rutile GeO2 [P42/mnm], Au on Ge's site, net spin 1 μB at charge 0 and 2 μB at charge -1 / HISS (remark: such values missed their lab check) / vertical emission energy if radiative (electron capture at charge 0): 0.55 eV / vertical photoionization energy (electron release from charge -1): 3.14 eV / vertical emission energy if radiative (hole capture at charge -1): 1.89 eV / vertical photoionization energy (hole release from charge 0): 4.49 eV
aqueous Al-O scission with HCl as the etching species (Al(OH)F(H2O)-OAl(OH)2(H2O) cluster for Al2O3), microsolvated by 3 additional H2O, c(preassociated etchant) = 1 mol/L, entering ligand first adds to the metal center / LC-ωPBE-D3(BJ)/SMD//B3LYP-D4 (remark: this method missed its lab check; the metal has fewer neighbors than in many solids, so may react far more easily than its film; the metal may hold too few waters; ωB97M-V's barriers on metals are below measured ones; forms with a further bridge, which can be much lower, were left out) / Gibbs energy barrier at 25 °C (largest rise from the reactants or any minimum reached first): 62.5 kJ/mol / log10 of the Eyring rate per bond in s⁻¹ (25 °C, 1 mol/L of preassociated etchant): 1.8
encounter complex for gas-phase conversion of WO2(CH3)Cl and Al(CH3)3 into WO2(CH3)2 and Al(CH3)2Cl by ligand exchange, S = 0 / ωB97X-D3(BJ) / entropy at 298 K and 1 bar relative to the separated reactants: -194.5 J/(mol K) / O-Al distance (additional bond between the two reactants): 1.89 Å / O-Al Mayer bond order (additional bond between the two reactants): 0.57 / total Hirshfeld charge on the first reactant's atoms: 0.06 e
(CH3)2NNH2(ad) on a Mo(110) slab preloaded with 2.3 C5H4Et groups per nm², in-plane cell area 1.75 nm² / optB88-vdW//rev-vdW-DF2 (remark: the same calculation in rev-vdW-DF2 missed its lab check on clean surfaces) / adsorption energy (negative if bound): -1.00 eV
(In, Lu)-codoped AlN in the rocksalt structure (8.33% and 8.33% of cation sites, respectively), fully relaxed Al40In4Lu4N48 supercell, one special quasi-random structure / DFT-PBEsol (remark: the same calculation in r2SCAN+rVV10 missed its lab check) / energy relative to the wurtzite phase: 295.8 meV per formula unit
clean AlN(11-20), reaction Si2H6(g) → SiH3* + SiH3* (dissociative adsorption; SiH3 goes to the N atom and SiH3 to the Al atom) at two bonded surface atoms (bare Al and bare N), 1.07 nm² cell / r2SCAN+rVV10 (remark: not checked against measurements) / adsorption energy before reaction (negative if bound): -1.76 eV / reaction energy (from the separated reactants to the product): -2.26 eV
In-Ga-Zn oxide (amorphous, 3:1:1 metal atomic ratio), In atom (with a share of the trapped electrons; neighbours O at 2.15, 2.18, 2.23, 2.53 and 2.65 Å; nearest metal Zn at 3.13 Å; 1.75 Å from the defect) at an O vacancy (charge 0; the missing O was bonded to 2 In and 2 Zn; nearest metals In at 1.6 Å, In at 1.8 Å, Zn at 2.3 Å, Zn at 2.5 Å and Zn at 3.2 Å) / DFT-r2SCAN (remark: such values missed their lab check, which had only other elements; a learned potential made the glass; includes a lasting rearrangement of the glass) / quadrupole coupling C_Q of ¹¹⁵In: -198 MHz / field-gradient asymmetry η: 0.04
a-SiO2 terminated by OH at an areal density of 4.1 nm⁻², band of the Si-O stretch of OH bonded to Si (3 modes per cell) at the reacting site before the step O-H* + Si(nPr)(OMe)3 → O-Si(nPr)(OMe)2* + MeOH, in-plane cell area of 1.5 nm² / DFT-PBEsol (remark: such values missed their lab check in r2SCAN+rVV10; one small patch, and a learned potential made the glass; less sure, as it couples to atoms that were held) / harmonic wavenumber (intensity-weighted mean): 928 cm-1
GaAl3P4 [P-43m], Zr on Ga's site, an ordered alloy / DFT-r2SCAN / distance from the Zr atom to its nearest neighbour, P (charge +1): 2.53 Å / displacement of the Zr atom from the lattice site (charge +1): 0.02 Å / distance from the Zr atom to its nearest neighbour, P (charge 0): 2.53 Å / displacement of the Zr atom from the lattice site (charge 0): 0.01 Å
gas-phase dissociation Ti(NMe2)3(OSiH3)⁻ → Ti(NMe2)2(OSiH3) + NMe2⁻ / ωB97M-V//ωB97X-D3(BJ) (remark: not checked against measurements) / dissociation energy at 0 K: 3.38 eV
a-HfO2 with F coverage of 6.7 nm⁻², Cl atom (in Cl5Si2; bonded to Si, and to Hf of the surface) of reacted Si2Cl6 (split into Cl5FSi2 (with F from the slab, on Hf) and Cl (on Hf)), surface coverage 0.84 nm⁻² / r2SCAN+rVV10 (remark: one small patch, and a learned potential made the glass; the surface is metastable, as it has a lower form; other products may be lower) / bond length Cl-Si: 2.07 Å / bond length Cl-Hf (to the surface): 3.06 Å / height above the adsorbate-free surface's top heavy atom: -0.6 Å
bare SnO2(110) in the rutile structure, ordered monolayer of the sulfonic acid C8H18O3S (R-SO3H → RSO3* + H*, R = octyl, H* on a surface anion), 4.66 × 10¹⁴ molecules/cm², 2 per cell / rev-vdW-DF2 (remark: this kind of calculation missed its lab check; sensitive to the slab's thickness; such changes were mostly too negative; not every molecule is bonded to the surface) / change in work function on coating (the step in the vacuum level, with no band bending): -0.77 eV
rock-salt phase of AlN containing 6.25 at.% Mg (cation basis) with a compensating N-site vacancy fraction of 2.08%, fully relaxed Al45Mg3N47 supercell, one special quasi-random structure / DFT-r2SCAN (remark: the same calculation in r2SCAN+rVV10 missed its lab check) / energy relative to the wurtzite phase: 268.8 meV per formula unit
diffusion of the pair of substitutional S and a vacancy on Ni sites along the Σ9 (221)[1-10] symmetric tilt grain boundary in CsCl-type NiAl / DFT-PBEsol (remark: not checked against measurements) / segregation energy from the same defect in bulk NiAl (negative if bound): -1.41 eV
first TS of Si-N bond scission by the HF2⁻ ion in aqueous solution (Si(NH2)2(OH)-NHSiH3 cluster model of silicon nitride), 1 further explicit water, etchant at 1 mol/L, associative path; at this point: Si-F forms / B3LYP-D4/C-PCM / Si-N distance (bond to the leaving group): 1.727 Å / magnitude of the imaginary frequency: 152 cm-1 / Si-F distance (forming bond): 2.395 Å / angle between the forming bond and the bond to the leaving group: 174 degrees
4H-silicon carbide, Ga–Si complex (Ga_Si–Si_C), polytype 4H, total charge Q = 0, local symmetry Cs / DFT-r2SCAN / mean distance from Si to 3 Si neighbours (for the defect's Si): 2.150 Å / net spin moment: 1 μB
CH3CH2I* → CH3CHI* + H* step on the (0001) facet of Ru precovered with 1.3 DMBD per nm², 1.59 nm² cell, dmbd: 2,3-dimethylbutadiene / harmonic transition-state theory on rev-vdW-DF2 (remark: this method missed its lab check on clean surfaces' barriers; only an estimate, as no saddle converged; further bonds break past the saddle) / log10 of the forward rate constant in s⁻¹ (200 °C): -0.2 / log10 of the forward rate constant in s⁻¹ (300 °C): 2.1 / log10 of the forward rate constant in s⁻¹ (400 °C): 3.8
clean CuO(111), reaction Cu(acnac)2* + 2 H* (on O) → Cu vacancy holding 2 H + Cu(acnac)2(g) (acnac = 4-iminopent-2-en-2-olate) at a top Cu atom (originally bonded to 3 O), surface area of 1.39 nm² per cell / HSE06-D3(BJ)//r2SCAN+rVV10 (remark: not checked against measurements; a state may be metastable; another spin state is close in energy; includes a change of distant moments; its electronic state is in doubt; r2SCAN+rVV10 distorts this crystal's cell) / desorption energy of the etch product: 2.21 eV
gallium(III) nitride (GaN), Sn–F complex (Sn_Ga–F_i), charge +1, spin 1/2, about C1 symmetry, nucleus: Ga with 4 N at 1.89 to 1.95 Å, 1.89 Å from the atom with the most spin / PBEsol on HSE06 geometries / quadrupole coupling eQVzz/h of ⁶⁹Ga: 18.5 MHz / net spin on the atom (in its Voronoi cell): 0.000 electrons
amorphous In-Zn oxide (In:Zn = 1:5), Zn atom (with a share of the trapped electrons; neighbours O at 2.00, 2.04 and 2.09 Å; nearest metal Zn at 2.60 Å; 4.53 Å from the defect) at interstitial H (charge -1; as a hydroxyl; nearest metals Zn at 2.5 Å, Zn at 2.5 Å, Zn at 2.5 Å, Zn at 2.6 Å and Zn at 3.1 Å) / LAK ΔSCF on r2SCAN geometries (remark: not checked against measurements; a learned potential made the glass; it may ionize in a larger cell; metals trap two of the electrons, and in HSE06 such forms are almost never as stable as charge +1; without the cell's charged background, about 0.2 eV higher per unit of positive charge) / core-level Zn 2p binding-energy shift (relative to its element's mean in the defect-free film): -0.11 eV
In_Hf point defect close to the interface of amorphous HfO2 on amorphous InGa3Zn2O8, z = 0.4 Å into a-HfO2 (z = 0 at interface 1), bonding neighbors: 6 O / DFT-HSE06 (remark: one site in one model; involves a charge at which the stack's own anions bond to each other; not converged with the cell's size; this method missed its lab check) / transition level above valence band of amorphous InGa3Zn2O8 (+1/-1): 1.79 eV / transition level below conduction band of amorphous InGa3Zn2O8 (+1/-1): 1.07 eV / transition level above valence band of amorphous HfO2 (+1/-1): 1.24 eV / transition level below conduction band of amorphous HfO2 (+1/-1): 4.32 eV
In on Hf's site near the interface of amorphous HfO2 on amorphous InGaZnO4, 2.1 Å into the amorphous HfO2 from interface 1, at a site bonded to 7 O / DFT-HSE06 (remark: one site in one model) / net spin moment (charge state 0): 1 μB / length of the In atom's shortest bond, to O (charge state 0): 2.051 Å / intrinsic atomic orbital (IAO) charge of the In atom (charge state 0): 1.15 e / largest Hirshfeld spin of one atom, on O (charge state 0): 0.58 μB
gaseous Ge(Me-amd)2, name: bis(N,N'-dimethylacetamidinato)germanium / binary-encounter-Bethe (BEB) theory on G0W0 levels//ωB97X-D3(BJ) (remark: not checked against measurements) / electron-impact ionization rate coefficient (Maxwellian electrons, kT = 2 eV): 2.1e-15 m³/s / electron-impact ionization rate coefficient (Maxwellian electrons, kT = 3 eV): 1.2e-14 m³/s / electron-impact ionization rate coefficient (Maxwellian electrons, kT = 5 eV): 6.2e-14 m³/s / electron-impact ionization rate coefficient (Maxwellian electrons, kT = 10 eV): 2.8e-13 m³/s
CCH2CHCCCHCHC* dissociation into CCH2CHCC* and CHCHC* on Ir(100) / rev-vdW-DF2 (remark: this method missed its lab check) / activation barrier from the adsorbed reactant: 1.76 eV
hydroxylated α-Al2O3(1-102), with 4.1 terminal OH and 4.1 bridging OH per nm², etch step *Al + *OH + HF(g) + H2O(g) → *Al-F + H2O(g) + H2O(g) (HF turning OH into H2O, with H2O as the proton's relay), 1.22 nm² cell / rev-vdW-DF2//r2SCAN+rVV10 (remark: not checked against measurements) / co-adsorption energy of both molecules before reaction (negative if bound): -2.54 eV / reaction energy (from the separated reactants to the separated products): -0.52 eV / reaction energy (from the separated reactants to the adsorbed products, before desorption): -3.96 eV / desorption energy of both gaseous products: 3.44 eV
ordered inverse spinel zinc orthostannate [P4_122], Sn-site Sc / DFT-HSE06 (remark: not checked against measurements) / highest stable charge: 1 e / lowest stable charge: -1 e
BN [P63/mmc], layered hexagonal structure, in tension along [2-1-10], other stresses relaxed / rev-vdW-DF2 (remark: not checked against measurements; in r2SCAN+rVV10 an instability sets in before the peak) / engineering tensile strain at the peak stress: 35 %
Si-N bond breaking in silicon nitride (modeled by the cluster Si(OH)3-NHSi(OH)3) by an aqueous F⁻/NH4⁺ etchant, reactants plus 3 explicit H2O, preformed etchant complex conc. 1 M, associative mechanism / ωB97M-V/SMD//B3LYP-D4 (remark: this method missed its lab check; ωB97M-V's Si-N barriers are far below those from measured etch rates) / Gibbs energy barrier at 25 °C (largest rise from the reactants or any minimum reached first): 35.8 kJ/mol / log10 of the Eyring rate per bond in s⁻¹ (25 °C, 1 mol/L of preassociated etchant): 6.5
the reaction Cu(hfac)2(g) + 21/8 O2(g) → Cu(s) + 5/2 CF4(g) + 7/4 CO2(g) + 23/4 CO(g) + 2 HF(g), hfac: hexafluoroacetylacetonate / rev-vdW-DF2 (remark: this method missed its lab check, putting depositions too far uphill) / electronic reaction energy: -7.71 eV / reaction free energy with each gas at 1 bar (200 °C): -14.46 eV / reaction free energy with each gas at 1 bar (300 °C): -15.75 eV / reaction free energy with each gas at 1 bar (400 °C): -17.03 eV
nickel monosilicide (NiSi) [Pnma], Br interstitial defect, Br replaces Si, displaced Si sits on a Ni site, displaced Ni goes off-lattice (lowest-energy site), 6 Ni/3 Si neighbours, vs. gas-phase Br2 / DFT-r2SCAN (remark: not checked against measurements; the small cell strains the interstitial, raising its energy) / solution energy (without zero-point energy): 5.49 eV / solution energy (with zero-point energy): 5.51 eV
magnesium and molybdenum co-doped zinc blende AlN, 37.5 at.% Mg and 12.5 at.% Mo on the cation sublattice, fully relaxed Al24Mg18Mo6N48 supercell, one special quasi-random structure / r2SCAN+rVV10 / mean Bader charge of Al: 2.48 e / mean Bader charge of Mg: 1.69 e / mean Bader charge of Mo: 2.22 e / mean Bader charge of N: -2.15 e
bixbyite indium(III) oxide [Ia-3], O-site As, charge +2, spin 1/2, about C1 symmetry, nucleus: In with 5 O at 2.08 to 2.22 Å and 1 As at 2.70 Å, 2.7 Å from the atom with the most spin / r2SCAN on HSE06 geometries (remark: this charge is never the stable one; the isotropic part lacks core polarization) / isotropic ¹¹⁵In hyperfine coupling a: 17.8 MHz / axial ¹¹⁵In hyperfine coupling b (A∥ = a + 2b): 12.7 MHz